DFT results

SCAN predicts that SrPbFeBiO6 in F-43m (remark: not the ground state) has a net magnetization of 0.31 μB per atom.
vdW-DF2 gives Rb2LiIrI5Br in Cm an E_mix (ref. Rb2LiIrBr6 and Rb2LiIrI6, both P-3m1) of -3.036 meV atom⁻¹.